{"formula": "a-SiO2 (4.1 OH/nm²)", "case": "band of the C-C stretch of CH3 bonded to C (mixed with the rock of CH3 bonded to C; N-C stretch of CH3 bonded to N; the higher in wavenumber of 2 such; one mode per cell) at the reacting site after the step (O)2Hf(NEtMe)2* + H2O → (O)2Hf(NEtMe)(OH)* + HNEtMe (earlier: Hf(NEtMe)4 binds at O-H and loses NEtMe as HNEtMe, then the grafted group loses NEtMe as HNEtMe to another O-H), 1.5 nm² surface cell", "xc": "rev-vdW-DF2", "remark": "one small patch, and a learned potential made the glass; the product may have lower forms", "mean length of the stretching bonds [Å]": 1.529}